Calculated properties

Formula  Symmetry  Method  Elastic stiffness constant C44 [GPa]  Poisson's ratio (Voigt–Reuss–Hill average)  Longitudinal wave velocity of the polycrystalline aggregate [km/s]  Polycrystalline shear wave velocity [km/s]  θD^el [K]
Rb3AuI2  I4/mmm  PET-OMat-S (machine-learned potential)  2.85  0.267  1.934  1.091  97.76